Computed values

Formula	Symmetry	Case	Theory	Remark	Principal ²⁷Al hyperfine value (smallest in size) [MHz]	Principal ²⁷Al hyperfine value (middle in size) [MHz]	Principal ²⁷Al hyperfine value (largest in size) [MHz]
alpha-Al$_2$O$_3$	#167	substitutional Ca on the Al site neighboring substitutional Mg on the Al site, charge -1, spin 1/2, about C1 symmetry, nucleus: Al with 6 O at 1.82 to 1.98 Å, 1.92 Å from the atom with the most spin	HSE	the isotropic part lacks core polarization	-15.7	-17.0	-18.0